Simulation summary

Li2O (space group P42/mnm), (001) surface, 13.8 Å film by optB88-vdW (remark: doubtful: it includes the strain energy of another functional's geometry) → specific surface energy 1.40 J/m2
WPd12(001) slab (space group Im-3), t_film = 3.7 Å by hybrid DFT (HSE06) (remark: doubtful: it includes the strain energy of another functional's geometry) → specific surface energy 1.64 J/m2
TaNb11(001) slab (space group Immm), t_film = 4.9 Å by vdW-DF2 (remark: doubtful: it includes the strain energy of another functional's geometry) → specific surface energy 2.01 J/m2
UNCl(100) slab (space group P4/nmm), t_film = 7.6 Å by DFT (r2SCAN) (remark: doubtful: it includes the strain energy of another functional's geometry) → specific surface energy 0.81 J/m2
BaAuGe(11-20) slab (space group P-6m2), t_film = 6.7 Å by PET-OMat-S (machine-learned potential) → specific surface energy 0.60 J/m2
PoSe3(001) slab (space group Im-3m), t_film = 17.6 Å by hybrid DFT (HSE06) (remark: doubtful: it includes the strain energy of another functional's geometry) → specific surface energy 0.13 J/m2
Cs3F2Cl(10-10) slab (space group P-3m1), t_film = 11.4 Å by SevenNet-l3i5 (machine-learned potential) → specific surface energy 0.27 J/m2
WCo5(10-10) slab (space group P-62m), t_film = 15.1 Å by hybrid DFT (HSE06) (remark: doubtful: it includes the strain energy of another functional's geometry) → specific surface energy 1.53 J/m2
SnTe3(110) slab (space group P4/mmm), t_film = 18.9 Å by r²SCAN+rVV10 (remark: doubtful: it includes the strain energy of another functional's geometry) → specific surface energy 0.28 J/m2
UBN (space group Cmcm), (100) surface, 7.1 Å film by DFT (r2SCAN) → specific surface energy 2.61 J/m2
AgCuTl2Cl6 (space group I4/mmm), (100) surface, 6.9 Å film by DFT-PBEsol → specific surface energy 0.21 J/m2
coldwellite (Pd3Ag2S), (001) slab, t_film = 5.4 Å by DFT-PBEsol → specific surface energy 1.18 J/m2